Relaxed structures from a DFT study of the aqueous cleavage of the Si-O bond of Si(CH3)2(OH)-OSi(OH)3 (a cluster model of a low-k organosilicate) by two HF; 3 further explicit waters, its parts already together

They can include metastable forms and fragments. Learned potentials proposed many of the starting structures.

The reactants' complex (2 C, 2 F, 18 H, 8 O and 2 Si atoms, singlet), relaxed in B3LYP-D4 in a continuum of water:
32
pbc="F F F"
C 1.749 -2.851 0.551
Si 1.36 -1.383 -0.505
C 2.434 -1.192 -2
O -0.24 -1.539 -0.944
O 1.516 -0.003 0.398
Si 0.911 1.1 1.416
O 2.065 1.711 2.401
O 0.358 2.383 0.554
O -0.262 0.483 2.367
F -1.314 0.475 -2.336
F 0.289 2.148 -2.106
O -2.989 0.797 -0.495
O -2.053 -1.097 1
O -2.313 2.965 0.651
H 1.656 -3.786 -0.025
H 2.779 -2.786 0.938
H 1.062 -2.904 1.411
H 3.487 -1.05 -1.705
H 2.124 -0.317 -2.594
H 2.374 -2.086 -2.642
H -0.619 -0.85 -1.544
H 2.419 1.143 3.102
H 0.416 2.338 -0.43
H -0.951 -0.096 1.963
H -1.335 2.845 0.727
H -0.424 1.407 -2.235
H -2.742 0.044 0.141
H -2.347 0.7 -1.284
H -2.581 -1.83 1.355
H -1.434 -1.477 0.324
H -2.755 1.686 -0.015
H -2.641 3.023 1.563

The products' complex (2 C, 2 F, 18 H, 8 O and 2 Si atoms, singlet), relaxed in B3LYP-D4 in a continuum of water:
32
pbc="F F F"
C -3.114 0.868 0.359
Si -2.76 -0.588 -0.717
C -3.079 -2.25 0.012
O -1.201 -0.572 -1.274
O 0.368 1.302 1.349
Si 1.118 1.985 0.085
O 2.615 1.362 -0.135
O 1.147 3.613 0.241
O 0.21 1.703 -1.262
F -3.711 -0.443 -2.043
F 1.062 -1.147 1.875
O 0.788 -2.004 -0.354
O 2.761 -0.95 -1.662
O 3.53 -0.179 1.814
H -2.859 1.81 -0.154
H -2.521 0.809 1.285
H -4.182 0.898 0.631
H -4.133 -2.348 0.316
H -2.447 -2.401 0.902
H -2.85 -3.048 -0.713
H -0.73 0.298 -1.362
H 3.037 0.867 0.63
H 1.73 4.011 0.905
H 0.457 2.107 -2.107
H -0.024 -1.529 -0.717
H 2.552 -0.82 -2.6
H 0.914 -1.655 0.653
H 1.574 -1.642 -0.896
H 2.765 -0.049 -1.264
H 0.58 0.357 1.587
H 3.747 0.258 2.652
H 2.659 -0.625 1.966

An intermediate (2 C, 2 F, 18 H, 8 O and 2 Si atoms, singlet), relaxed in B3LYP-D4 in a continuum of water:
32
pbc="F F F"
C 1.859 0.898 -1.742
Si 1.024 0.351 -0.173
C 1.37 1.07 1.509
O -0.318 1.909 -0.505
O -0.245 -0.693 -0.349
Si -1.617 -1.338 0.202
O -1.462 -2.945 0.406
O -2.09 -0.692 1.625
O -2.728 -1.029 -0.981
F 2.147 -1.032 0.122
F 4.602 -1.009 0.414
O -2.074 1.255 -2.443
O -2.027 2.054 1.639
O 1.143 -3.538 0.806
H 2.286 1.904 -1.604
H 2.666 0.215 -2.043
H 1.128 0.962 -2.563
H 2.459 1.11 1.675
H 0.949 0.403 2.28
H 0.958 2.076 1.658
H -0.923 2.065 0.261
H -0.534 -3.266 0.565
H -2.14 0.292 1.685
H -3.66 -1.238 -0.822
H -2.383 0.412 -2.04
H -1.645 2.441 2.444
H 1.501 -4.195 0.189
H -1.659 0.998 -3.28
H -2.867 2.521 1.504
H 3.644 -0.998 0.295
H 1.56 -2.691 0.542
H -0.923 1.728 -1.277

An intermediate (2 C, 2 F, 18 H, 8 O and 2 Si atoms, singlet), relaxed in B3LYP-D4 in a continuum of water:
32
pbc="F F F"
C 2.324 1.141 -1.543
Si 0.664 0.66 -0.825
C -0.672 1.916 -0.443
O 0.273 -1.033 -0.782
O 1.217 0.548 0.851
Si 1.98 -0.477 1.807
O 1.077 -0.585 3.19
O 2.148 -1.944 1.076
O 3.463 0.001 2.328
F -3.58 -0.604 -0.95
F -0.051 0.52 -2.607
O -1.811 -1.633 0.58
O -2.566 0.292 -2.883
O -1.625 -0.497 2.839
H 2.998 0.267 -1.506
H 2.785 1.925 -0.921
H 2.275 1.492 -2.583
H -0.97 2.509 -1.32
H -0.346 2.598 0.357
H -1.569 1.389 -0.075
H 0.058 -1.377 -1.663
H 1.396 -1.136 3.921
H 1.536 -2.021 0.315
H 4.19 0.011 1.687
H -0.945 -1.421 0.068
H -1.563 0.374 -2.786
H -1.766 -1.143 1.496
H -2.554 -1.232 0.03
H -3.099 -0.198 -1.849
H -2.725 -0.288 -3.645
H -0.656 -0.49 3.041
H -1.887 0.436 2.797
